Simulation summary

According to DFT-HSE06, B_{S} (6-fold site) in Nb3S4 [#176] (1 in 16) has a density of states within about 0.4 eV of the Fermi energy of 0.309 states/eV per atom. According to HISS, Ta2Nb2As3P5 [P1] has a volume of 16.4 Å3/atom. At the TASK level, Te substituting for S (site 2 of 2) in a sheet of HfS2Br2 (1 in 12) shows an IP of 6.13 eV. At the DFT-PBEsol level, N_{O} in Be2FrBO3F2 [#155] (1 in 12) shows a calculated largest Eg near the Fermi energy of 3.622 eV and a calculated HOMO-LUMO gap of 1.385 eV. According to DFT-HSE06, neutral Hf_{i} in Hf2SrN3 [#71] (30-atom cell) has a density of states within about 0.4 eV of the Fermi energy of 0.203 states/eV per atom. At the DFT-r2SCAN level, Y5GaGe3 [Cm] shows a heat of formation of -0.88 eV per atom. At the MACE-MPA-0 (machine-learned potential) level, Bi2SnAu2 [#11] shows a heat of formation of -0.06 eV per atom. According to rVV10, a free-standing 2D crystal of TiCl3 [#15] (1 layer) has a net magnetization of 0.25 Bohr magnetons per atom. At the SCAN level, Ag3PSe4 [#31] (remark: doubtful: it includes the strain energy of another functional's geometry) shows a heat of formation of -0.12 eV per atom. At the HSE06+BSE level, corundum-type Ta2Mg4O9 [#165] shows an Eb (lowest direct exciton) of 1.055 eV, a spectral position of the lowest-energy bright exciton of 5.115 eV and a n(589 nm) with excitonic effects of 1.998. At the PBEsol+SOC level, a slab model of the (0001) surface of Ni2Fe7 (about 7 Å thick ({111} on the underlying cubic axes), with Mn for the outermost Fe) shows a density of states within about 0.2 eV of the Fermi energy of 1.365 states/eV per atom, a largest on-site spin moment of 3.851 Bohr magnetons and a maximum absolute m_orb over all atomic sites of 0.067 Bohr magnetons. According to DFT-r2SCAN, PbGaZn4Ag2Ba2 [#5] has a mean interatomic distance between gallium and its 5 nearest neighbouring atoms of 2.603 Å and a mean interatomic distance between lead and its 5 nearest neighbouring atoms of 2.927 Å. At the rSCAN level, the VY2AsO8(100) surface [#119] (3.5 Å film) shows an electron affinity χ of 3.46 eV. According to PET-OMAD-S (machine-learned potential), Bi_{Ti} (site 1 of 2) in gamma-Ti3O5 (1 in 12) has a substitutional energy of 5.40 eV. At the optB88-vdW level, O_{Cl} in Ba2NCl [#166] (25% O) (remark: doubtful: differences from other cells or methods may come from unequal k-meshes, smearings or other settings) shows a largest on-site spin moment of 0.418 Bohr magnetons. At the DFT-r2SCAN level, Ga12Al6O2N13As3 [P3] (far pair) shows a density of states within about 0.4 eV of the Fermi energy of 0.085 states/eV per atom. According to DFT-HSE06, the Ti4CP2N(11-20) surface [#164] (4.7 Å film) has a density of states within about 0.2 eV of the Fermi energy of 0.265 states/eV per atom. According to r2SCAN+SOC, the (10-10) surface of Mg2RuGa [P63/mmc] (7.5 Å film) has a density of states within about 0.2 eV of the Fermi energy of 0.446 states/eV per atom. At the HISS level, the PdZr6Te2(10-10) surface [#189] (13.3 Å film) shows a vacuum work function of 3.80 eV. According to r2SCAN+D3(BJ), a free-standing 2D crystal of TaTe2 [#160] (3 layers) has a density of states within about 0.2 eV of the Fermi energy of 0.866 states/eV per atom. At the HSEsol level, the EuFCl(100) surface [#129] (6.0 Å film) shows a net magnetization of 2.33 Bohr magnetons per atom. According to DFT-r2SCAN, Rh_{Mo} in body-centered cubic Mo (1 in 32) has a substitutional energy of 0.51 eV. At the DFT-r2SCAN level, the Sn3CdSe4(10-10) surface [#166] (3.6 Å film) shows an IP of 4.88 eV. At the mBEEF level, the (110) surface of Hf2MoRu [P4/mmm] (4.6 Å film) (remark: doubtful: it includes the strain energy of another functional's geometry) shows a surface energy σ of 2.12 J/m^2.